Ir(111)-(2×2) with 0.25 ML of O in fcc sites, surface Ir atom (bonded to H, O and 9 Ir; 1.2 Å below the adsorbate-free surface's top heavy atom; one of 2 alike) beside reacted SiH2(NMe2)2 (split into C4H12N2Si (on Ir and O), H (on O) and H (on Ir)), adsorbed at a surface density of 0.98 × 10¹⁴ per cm² by r2SCAN on r2SCAN+rVV10 geometries (remark: other products may be lower) -> Bader charge on Ir in the ground state 0.22 e, final-state Bader charge of Ir, including the core-hole charge 0.06 e
NbN (P-6m2), vacancy-mediated iridium diffusion, substituting for N, as a complex with a vacant N site by r2SCAN -> Bader charge on Ir in the most stable configuration -1.61 e, Ir magnetic moment in the lowest-energy configuration 0 μB, defect relaxation volume in the ground state 17.2 Å3, minimum Ir-N distance in the ground state 2.27 Å, minimum Ir-Nb distance in the ground state 2.30 Å
NiSi (Pnma), Ir(Si) defect by r2SCAN -> Bader charge on Ir -0.86 e, Ir magnetic moment 0 μB, relaxation volume 2.6 Å3, minimum Ir-Ni distance 2.45 Å, minimum Ir-Si distance 2.47 Å